First-principles data

When TiAuZn2 intermetallic (F-43m) is calculated with HSE12, the electronic density of states near the Fermi level (within about 0.2 eV) is 0.357 states/eV per atom and the average Fermi velocity is 5.778 10⁵ m/s.
We ran LDA (VWN) on TiPtS2Se2 (P-3m1) (on the lattice of HfPtS2Se2) and found that its electronic density of states near the Fermi level (within about 0.2 eV) is 0.332 states/eV per atom.
When Hf3TiP4 (P3m1) (at 2.5 GPa) is calculated with DFT-HSE06, the electronic density of states near the Fermi level (within about 0.2 eV) is 0.201 states/eV per atom.
We ran DFT-HSE06 on Ca2AgY intermetallic (P4mm) (in the unit cell of Ca2MgY) and found that its electronic density of states near the Fermi level (within about 0.2 eV) is 0.993 states/eV per atom and its average Fermi velocity is 2.978 10⁵ m/s.
When the nickel zinc antimonide Ni2ZnSb (Fm-3m) is calculated with DFT-PBEsol, the electronic density of states near the Fermi level (within about 0.2 eV) is 0.354 states/eV per atom, the average Fermi velocity is 6.944 10⁵ m/s, the unscreened plasma energy averaged over polarisation directions is 5.780 eV and the direction-averaged resistivity scaling figure of merit (ρ0λ) is 10.37 10⁻¹⁶ Ω m².
We ran rev-vdW-DF2 on the silver lanthanum ruthenium germanide AgLaRu2Ge2 (P4mm) and found that its electronic density of states near the Fermi level (within about 0.2 eV) is 0.327 states/eV per atom.
We ran SG4 on CaGeSi (Imma) and found that its electronic density of states near the Fermi level (within about 0.2 eV) is 0.375 states/eV per atom.
When ZrGeSb (P4/nmm) is calculated with DFT-PBEsol, the electronic density of states near the Fermi level (within about 0.2 eV) is 0.331 states/eV per atom.
When the zirconium niobium arsenide ZrNbAs (I4/mmm) ((001) biaxial strain, ε = -0.8%) is calculated with AM05, the electronic density of states near the Fermi level (within about 0.2 eV) is 0.543 states/eV per atom.
We ran WC on Rh3AuAl4 intermetallic (P4/mmm) and found that its electronic density of states near the Fermi level (within about 0.2 eV) is 0.269 states/eV per atom.
When the zirconium platinum germanide ZrPtGe (P-62m) is calculated with SCAN+rVV10, the electronic density of states near the Fermi level (within about 0.2 eV) is 0.369 states/eV per atom.
When the niobium tungsten boride Nb3WB4 (Cm) is calculated with r²SCAN+SOC, the electronic density of states near the Fermi level (within about 0.2 eV) is 0.273 states/eV per atom.